Computed values

According to r²SCAN, Ir7Ni in Fm-3m has a total magnetic moment per atom of 0.32 μB per atom. According to r²SCAN, NdGa2Sb in P4/mmm has a total magnetic moment per atom of 0.81 μB per atom.